formula, symmetry, system, method, result
(0001)-oriented GdRbS₂ surface, R3̄m, half a plane of Rb termination above S, r2SCAN+rVV10, mean tensile surface stress (τ11 + τ22)/2 0.0 N/m
(111)-oriented Cr₄ZnCuSe₈ surface, F4̄3m, half a plane of Cr termination above Zn, DFT-r2SCAN, work function 4.93 eV